Relaxed structures from a DFT study of an O vacancy near the interface of orthorhombic HfO2(100) on amorphous SiO2

They can include metastable forms and reference structures, such as a clean host or a free molecule. Learned potentials proposed many of the starting structures, and made any amorphous part.

A periodic cell (Hf100O347Si74, charge -2), relaxed in HSE06:
521
Lattice="11.312 11.2991 0 -11.2096 11.2991 0 0 0 25.829" pbc="T T T"
O -1.607 7.972 0.023
O -0.081 10.209 0.04
O -1.565 19.268 0.004
O -0.047 21.519 0.036
O 2.885 6.014 0.144
O -4.493 12.366 0.126
O -6.325 7.635 0.224
O 4.945 7.643 0.226
O 6.768 12.379 0.156
O 2.924 17.302 0.167
O 0.357 6.772 0.323
O -4.023 8.839 0.259
O 7.244 8.854 0.273
O -1.933 13.191 0.263
O 9.328 13.209 0.288
O 0.389 18.062 0.317
O -8.818 10.915 0.381
O 2.458 10.925 0.389
O 4.925 15.448 0.414
O -6.324 15.459 0.405
Hf 2.452 13.136 0.941
Hf -2.139 15.409 0.942
Hf -2.178 4.121 0.958
Hf 1.105 4.971 0.982
Hf -8.817 13.132 0.957
Hf 1.137 16.254 0.958
Hf -7.715 9.296 1.099
Hf 3.554 9.306 1.113
Hf -0.004 8.57 1.208
Hf 0.041 19.87 1.19
Hf 4.618 5.873 1.298
Hf -4.453 10.683 1.256
Hf 6.81 10.69 1.273
Hf -5.331 14.092 1.337
Hf 4.673 17.166 1.298
Hf -3.064 7.38 1.408
Hf -0.787 11.906 1.426
Hf 10.472 11.909 1.44
Hf 5.93 14.096 1.358
Hf -3.015 18.678 1.405
O -2.504 10.704 1.741
O -0.389 3.704 1.849
O 8.758 10.714 1.753
O -6.988 12.91 1.78
O 4.275 12.905 1.78
O -0.35 14.991 1.831
O -4.701 6.189 1.874
O 1.861 8.431 1.9
O -4.657 17.497 1.877
O 1.902 19.726 1.891
O 0.941 1.089 2.448
O 2.01 3.385 2.437
O 5.317 10.049 2.407
O -5.948 10.053 2.394
O 0.996 12.389 2.434
O -3.551 14.623 2.399
O 7.724 14.622 2.417
O 2.062 14.694 2.411
O -2.403 5.594 2.575
O 3.178 5.562 2.637
O -7.115 7.88 2.646
O -1.376 7.906 2.564
O -2.358 16.889 2.564
O -1.323 19.202 2.551
O 4.154 7.87 2.652
O -0.27 10.194 2.671
O -4.749 12.313 2.703
O 6.511 12.316 2.725
O 3.257 16.864 2.653
O -0.217 21.488 2.671
O 0.712 6.128 2.943
O 0.768 17.414 2.931
O -3.783 8.644 2.981
O 7.482 8.643 2.985
O -8.243 10.684 3.009
O 3.022 10.678 3.01
O -5.93 15.321 3.005
O 5.344 15.313 3.015
O -1.493 1.628 3.107
O -1.45 12.922 3.09
Hf 0.257 2.837 3.618
Hf -4.224 5.098 3.647
Hf 2.418 7.299 3.624
Hf -6.612 11.812 3.602
Hf 4.646 11.81 3.608
Hf 0.31 14.137 3.601
Hf -4.18 16.399 3.639
Hf 2.465 18.591 3.615
Hf -2.021 9.66 3.717
Hf 9.243 9.654 3.721
Hf 3.417 4.06 4.013
Hf -0.997 6.284 4.029
Hf -5.626 8.556 3.966
Hf 5.64 8.555 3.975
Hf -9.998 10.829 3.981
Hf 1.264 10.836 3.977
Hf -3.293 13.107 4.009
Hf 7.972 13.106 4.026
Hf 3.471 15.358 4.01
Hf -0.945 17.571 4.013
O 3.544 13.27 4.446
O -0.956 4.227 4.519
O -5.455 6.5 4.469
O 5.805 6.499 4.479
O 1.249 8.752 4.5
O -3.195 11.06 4.521
O 8.077 11.057 4.529
O -7.723 13.269 4.451
O -0.917 15.52 4.498
O 1.306 20.05 4.498
O 0.51 1.28 5.013
O -6.218 10.315 5.008
O 5.052 10.319 5.017
O 0.562 12.582 4.989
O -3.946 14.854 5.029
O 7.328 14.858 5.045
O -1.679 19.369 5.045
O 2.74 5.805 5.107
O -1.73 8.081 5.056
O 2.795 17.1 5.1
O 1.669 3.537 5.211
O -2.822 5.811 5.202
O -7.331 8.045 5.241
O 3.93 8.052 5.245
O -0.584 10.338 5.239
O 1.715 14.838 5.175
O -2.776 17.103 5.194
O -5.065 12.595 5.282
O 6.217 12.592 5.304
O -0.53 21.631 5.251
O 0.175 6.517 5.724
O -4.339 8.792 5.674
O 6.929 8.791 5.676
O -8.799 11.046 5.704
O 2.465 11.047 5.699
O -2.087 13.325 5.731
O 9.186 13.322 5.748
O 4.71 15.547 5.702
O -6.558 15.553 5.708
O 0.231 17.811 5.703
Hf -2.194 4.076 6.29
Hf 4.549 6.326 6.281
Hf 0.074 8.61 6.269
Hf -4.447 10.857 6.272
Hf 6.824 10.851 6.282
Hf -8.924 13.089 6.267
Hf 2.341 13.102 6.261
Hf -2.151 15.37 6.278
Hf 4.605 17.617 6.271
Hf 0.122 19.886 6.265
Hf -3.175 7.412 6.604
Hf -7.636 9.629 6.611
Hf 3.636 9.648 6.617
Hf -0.897 11.928 6.595
Hf 10.367 11.921 6.612
Hf -5.389 14.165 6.647
Hf 1.408 16.404 6.643
Hf -3.125 18.689 6.6
Hf 1.353 5.116 6.661
Hf 5.88 14.165 6.659
O -4.858 6.214 7.099
O 1.912 8.524 7.128
O -0.322 15.267 7.133
O -4.82 17.507 7.112
O 1.958 19.811 7.128
O -0.365 3.959 7.163
O -2.629 10.78 7.158
O 8.641 10.78 7.17
O -7.111 13.037 7.172
O 4.167 13.027 7.167
O 0.866 12.439 7.532
O 0.827 1.13 7.58
O -1.391 7.943 7.641
O -5.879 10.191 7.629
O 5.399 10.195 7.638
O -1.343 19.212 7.63
O 3.138 5.645 7.681
O -3.623 14.732 7.676
O 7.665 14.724 7.692
O 3.189 16.941 7.654
O -2.507 5.673 7.82
O -7.006 7.932 7.841
O 4.255 7.946 7.844
O -0.258 10.183 7.796
O 2.05 14.667 7.842
O -2.479 16.959 7.814
O -0.215 21.464 7.804
O 1.975 3.381 7.913
O -4.73 12.433 7.906
O 6.546 12.453 7.945
O 0.763 6.242 8.338
O -3.755 8.539 8.329
O 7.498 8.521 8.321
O -8.206 10.778 8.348
O 0.811 17.511 8.33
O -1.519 1.745 8.403
O 3.075 10.78 8.359
O -1.493 13.016 8.383
O -5.985 15.23 8.41
O 5.297 15.248 8.395
Hf 0.18 2.87 8.932
Hf -4.337 5.194 8.889
Hf 2.486 7.417 8.88
Hf -2.041 9.73 8.875
Hf 9.197 9.665 8.869
Hf -6.496 11.938 8.928
Hf 0.227 14.161 8.91
Hf -4.29 16.488 8.909
Hf 2.551 18.659 8.875
Hf 4.761 11.952 8.958
Hf -10.04 10.757 9.149
Hf -1.084 6.424 9.189
Hf 1.23 10.803 9.169
Hf -1.038 17.631 9.203
Hf 3.408 4.031 9.342
Hf -5.579 8.655 9.275
Hf 5.675 8.667 9.287
Hf -3.315 13.222 9.309
Hf 7.954 13.203 9.333
Hf 3.454 15.289 9.334
O 1.182 8.73 9.649
O 1.274 20.008 9.648
O -5.568 6.575 9.668
O 5.663 6.572 9.678
O -0.961 4.348 9.82
O -1.037 15.564 9.775
O 8.274 11.206 9.941
O -3.02 11.24 9.967
O 0.772 12.559 10.01
O -7.714 13.254 9.962
O 3.586 13.27 9.971
O 0.606 1.201 10.091
O 2.704 5.824 10.242
O -1.702 8.175 10.229
O -6.154 10.415 10.209
O 5.155 10.435 10.229
O 2.814 17.085 10.223
O -1.651 19.385 10.214
O -0.599 10.413 10.338
O -0.536 21.587 10.34
O -2.87 5.963 10.372
O 1.599 14.859 10.447
O -3.936 14.955 10.368
O 7.349 14.999 10.366
O -2.857 17.215 10.39
O -7.395 8.146 10.516
O 3.861 8.188 10.516
O -5.111 12.739 10.542
O 1.588 3.527 10.607
O 6.236 12.736 10.586
O -4.313 8.922 10.947
O 6.988 8.902 10.935
O 0.003 6.58 11.01
O -6.587 15.61 11.03
O 4.713 15.574 11.032
O 0.09 17.767 10.993
O -2.134 2.194 11.119
O -8.984 10.82 11.085
O 2.207 10.807 11.108
Hf 4.42 6.417 11.434
Hf 0.116 8.723 11.441
Hf 4.493 17.651 11.421
Hf 0.171 19.853 11.41
Hf -2.251 4.261 11.465
Hf -9.058 12.843 11.483
Hf -2.2 15.467 11.498
Hf -4.615 10.939 11.621
Hf 6.718 10.904 11.645
Hf 10.006 11.684 11.637
Hf 2.147 12.952 11.569
Hf -1.447 11.794 11.659
Hf 1.199 5.266 11.833
Hf -3.056 7.549 11.821
Hf -3.012 18.79 11.829
Hf 1.294 16.4 11.921
O -4.89 6.327 12.135
O 6.337 6.353 12.148
Hf -5.344 14.339 12.066
Hf 5.968 14.325 12.091
O 1.8 8.28 12.313
Hf -7.923 9.443 12.274
Hf 3.295 9.576 12.334
O 1.852 19.533 12.301
O -0.378 15.247 12.409
O -0.458 3.975 12.503
O 0.332 12.742 12.453
O 0.279 1.474 12.593
O -2.928 11.014 12.585
O 8.452 11.034 12.558
O 2.966 5.822 12.802
O 3.059 17.152 12.804
O -2.488 5.796 12.948
O -1.395 8.162 12.87
O -0.386 10.325 12.91
O 3.547 12.174 12.889
O 2.254 14.612 12.903
O -1.34 19.428 12.869
O -0.244 21.568 12.898
O -6.129 10.366 13.044
O -7.796 12.313 12.959
O -2.474 17.05 12.975
O -6.638 7.723 13.135
O 5.216 10.313 13.077
O 6.167 12.524 13.076
O -5.188 12.567 13.072
O -3.752 3.781 13.181
O 4.582 7.717 13.171
O -3.868 15.114 13.21
O 1.871 3.285 13.259
Si -0.657 13.819 13.256
Si 0.27 2.859 13.397
Si -5.169 7.19 13.543
O -3.983 8.23 13.53
O 7.277 8.237 13.525
O -6.705 14.725 13.548
Si 6.068 7.22 13.56
O 4.738 14.678 13.611
Si -6.471 11.814 13.746
Si 4.868 11.785 13.742
O 0.773 5.848 13.756
O 0.854 17.115 13.783
Si -0.992 9.287 13.994
Si -0.881 20.539 13.983
Si -3.442 5.136 14.102
Si -3.456 16.434 14.126
O -8.516 9.818 14.166
O 2.705 9.874 14.229
Si 3.236 14.767 14.199
Si 2.247 6.142 14.295
Si 2.335 17.373 14.306
Si 3.145 3.529 14.358
O -4.78 5.972 14.587
O -4.77 17.309 14.615
O 0.053 13.989 14.714
O 0.277 8.761 14.832
O 0.383 19.996 14.815
O -0.286 2.658 14.853
O 2.877 4.909 15.144
O -2.136 9.596 15.099
O 9.207 9.589 15.1
O 2.982 16.113 15.078
O 2.484 7.442 15.197
Si 1.846 8.939 15.201
O 2.604 18.685 15.193
Si 1.962 20.174 15.151
O 2.92 13.608 15.313
O -2.555 4.983 15.445
O -6.471 11.981 15.375
O 4.85 11.978 15.368
O -8.351 13.687 15.477
O -2.576 16.262 15.475
O 0.447 11.611 15.95
O -10.832 11.59 15.978
Si -0.06 13.14 16.054
Si -0.257 1.75 16.184
Si -7.105 13.143 16.338
Si 4.122 13.146 16.267
O -1.788 7.362 16.433
O -1.638 13.013 16.449
O -1.73 18.633 16.415
O -6.121 14.436 16.523
O 5.053 14.474 16.485
Si -2.115 8.948 16.59
O 9.505 12.846 16.595
Si -1.994 20.224 16.587
Si -1.884 5.776 16.693
O -9.424 9.497 16.669
O 1.743 9.522 16.737
Si -1.823 17.047 16.683
O -0.413 16.32 16.991
O -0.492 5.028 17.06
Si 0.511 10.499 17.132
Si 0.658 21.733 17.122
O 0.706 13.975 17.219
O 0.516 2.623 17.302
O -3.691 14.334 17.336
O 7.491 14.393 17.255
O -3.547 9.133 17.386
O 7.796 9.15 17.392
O -0.903 9.703 17.372
O -0.75 20.934 17.372
Si -5.146 14.851 17.741
Si 6.028 14.895 17.688
O -7.534 12.711 17.849
O 3.679 12.72 17.788
Si -2.424 13.463 17.769
Si 8.671 13.478 17.819
Si -0.085 15.116 18.036
Si -0.244 3.805 18.104
O -2.688 5.575 18.064
O -5.097 16.426 18.142
O 6.09 16.465 18.114
O -2.563 16.847 18.097
O -10.29 11.241 18.484
O 0.747 11.364 18.492
O -2.944 12.169 18.571
O -1.411 14.38 18.647
O -1.607 3.105 18.666
O 8.011 12.286 18.672
Si -4.246 8.907 18.853
Si 7.093 8.902 18.853
Si -3.978 5.812 18.962
O -5.636 14.025 19.04
O 5.558 14.059 18.988
Si -3.858 17.093 18.985
O 5.481 9.045 19.143
O -5.859 9.036 19.153
O 0.636 4.282 19.346
O -4 7.379 19.27
O 7.323 7.369 19.253
Si -6.959 13.146 19.315
Si 4.244 13.164 19.256
O 0.776 15.649 19.27
O 1.281 6.845 19.652
O 1.308 18.216 19.672
O 7.81 9.934 19.875
O -3.55 9.958 19.863
O 10.057 11.314 19.927
Si -2.767 11.361 19.946
Si 8.476 11.398 19.931
Si 0.388 22.242 19.936
O 0.628 9.331 19.953
Si 0.311 10.895 19.969
O -6.528 11.823 20.107
O 4.69 11.851 20.066
O 0.543 20.666 20.126
O -1.238 11.086 20.269
O 3.302 13.978 20.32
Si 1.232 16.739 20.331
O -3.829 5.067 20.381
Si 1.145 5.397 20.361
O 3.113 8.648 20.378
O -8.218 8.74 20.409
O -7.898 13.963 20.371
O -3.737 16.378 20.423
Si 1.569 8.186 20.513
Si -6.61 8.778 20.586
Si 4.712 8.774 20.565
Si 1.565 19.534 20.576
O 2.61 5.07 20.918
O 2.708 16.426 20.876
O 1.078 11.706 21.116
O -10.245 11.781 21.121
O -3.303 12.278 21.142
O 5.128 15.604 21.201
O -6.135 15.691 21.194
O -6.111 7.427 21.329
O 5.244 7.449 21.329
O 8.08 12.172 21.268
Si 3.574 3.902 21.417
Si 3.599 15.196 21.38
O 5.062 9.935 21.64
Si 4.724 11.501 21.647
O 0.259 16.791 21.632
O 0.172 5.513 21.653
O -6.214 9.907 21.683
Si -6.541 11.474 21.689
Si -4.634 15.941 21.689
Si 6.625 15.909 21.663
O 1.041 7.939 22.03
O 1.111 19.212 22.096
O 7.311 14.569 22.223
O -7.966 11.737 22.341
O -4.015 14.581 22.271
O 3.327 11.756 22.356
Si -3.995 12.984 22.381
Si 7.302 12.975 22.393
Si 1.751 11.944 22.545
Si -9.533 11.978 22.542
O -5.48 12.368 22.513
O 5.8 12.396 22.451
O -4.781 5.766 22.797
Si 0.45 6.63 22.802
O -4.709 17.085 22.834
Si 0.504 17.883 22.812
Si -5.817 7.012 22.87
Si 5.477 7.042 22.879
O 3.385 3.66 23.013
O 3.37 14.961 22.972
O 1.392 2.153 23.143
O 1.418 13.412 23.136
O 4.089 6.719 23.619
O -10.038 10.897 23.647
O 4.128 17.972 23.639
O -0.899 6.768 23.67
O -5.105 8.207 23.725
O 6.176 8.242 23.735
O 1.26 10.861 23.654
O -3.133 12.692 23.727
O -0.86 18.028 23.655
O 1.626 6.25 23.82
O 8.115 12.706 23.768
O 1.664 17.492 23.848
Si 2.517 2.851 24.126
Si 2.539 14.141 24.101
Si 2.832 6.972 24.644
Si 2.867 18.241 24.653
O 3.358 13.045 24.933
O -7.9 13.032 24.951
O 2.702 19.767 25.148
O 2.666 8.491 25.156
Si -5.4 8.667 25.229
Si 5.869 8.685 25.241
Si -10.12 11.067 25.235
Si 1.159 11.054 25.238
Si -3.302 13.207 25.228
Si -1.101 6.432 25.261
Si 7.955 13.225 25.262
Si -1.067 17.723 25.251
O 1.883 3.576 25.489
O -0.611 4.792 25.518
O 1.91 14.87 25.463
O -0.578 16.081 25.504
O -6.067 10.09 25.615
O 5.201 10.106 25.632
O -3.789 14.704 25.59
O 7.47 14.722 25.617
O 0.64 12.518 25.745
O 0.582 1.231 25.756
O -2.649 5.887 25.803
O -2.613 17.183 25.8
